Computed values

We ran DFT-LDA on ZrSHCl (R3m) and found that its hole mass (harmonic mean over directions) is 0.818 m_e.
We ran r2SCAN meta-GGA on Mg substituting for Sn in chalcopyrite CdSnAs2 (I-42d) (1 in 8) and found that its substitution energy is 0.5 eV.
We ran r2SCAN+SOC on an As atom occupying a Ge lattice site (AsGe) in Sc5Ge2Te2 (Cmce) (1 of 8 replaced) (remark: doubtful: it includes the strain energy of another functional's geometry) and found that its substitution energy is -0.7 eV.
When a neutral missing Zr atom (VZr) (next to 12 Zr) in YZr11 (P6/mmm) (36 atoms/cell) is calculated with r2SCAN meta-GGA, the mean outward shift of the defect site's first shell of neighbours is -0.216 Å and the largest shift of a host atom is 2.507 Å.